Calculated properties

At the GGA-PBEsol level, Al2Ga2S7Sr2Te [Cm, No. 8] (remark: doubtful) shows a hole eff. mass (directional harmonic avg.) of 0.837 mₑ. According to HSE06, Ce4Ge3Mn4Si [I4mm, No. 107] has a V/N of 18.8 Å³ per atom. According to MACE-MPA-0 (machine-learned potential), niobium tantalum vanadium carbide (Nb2TaVC4) [R-3m, No. 166] has a Voigt–Reuss–Hill shear modulus of 188.2 GPa, a Young's modulus (Voigt–Reuss–Hill average) of 473.4 GPa, an elastic stiffness coefficient c11 of 573.3 GPa, an elastic stiffness coefficient c12 of 191.0 GPa, an elastic stiffness coefficient c13 of 224.6 GPa and an elastic stiffness coefficient c33 of 500.4 GPa. According to rSCAN, copper zirconium nitride (CuZr2N) [R3m, No. 160] (remark: doubtful: it includes the strain energy of another functional's geometry) has a ΔHf of -0.93 eV per atom.